DFT results

| Crystal | Space group | Case | Theory | Energy in RPBE above the mixture of its competing phases [meV per atom] |
|---|---|---|---|---|
| Ta2Ba5O10 | C2, no. 5 | compare: mixture | RPBE against the same mixture | 45 |
| InCdAgS3 | P1, no. 1 | compare: mixture | RPBE against the same mixture | 12 |
| Sc2Ba2O5 | Ima2, no. 46 | compare: mixture | RPBE against the same mixture | 3 |
| Pt5Si2 | I4/mcm, no. 140 | compare: mixture | RPBE against the same mixture | 52 |
| Ni2ZrSn | Fm-3m | compare: mixture | RPBE against the same mixture | 50 |
| Sc4Ra5O11 | Cc, no. 9 | compare: mixture | RPBE against the same mixture | 12 |
| KVO2(OH)2 | Fdd2 | compare: mixture | RPBE against the same mixture | 15 |